Simulation summary

ωB97M-V/SMD//B3LYP-D4 with no outer waters run on [Ce(C2H4O7P2)(H2O)4]⁻(aq), roughly pentagonal bipyramidal, doublet, ligand bound by 3 phosphoryl O, protonated at alcohol O; ligand, in any protonation state: 1-hydroxyethane-1,1-diphosphonate finished: lowest Wiberg bond order from Ce to the ligand's phosphoryl O = 0.35, highest Ce–phosphoryl O Wiberg bond index to the ligand = 0.58, smallest Ce–O(water) Wiberg bond index (WBI) = 0.26, largest Wiberg index between cerium and any aqua ligand = 0.30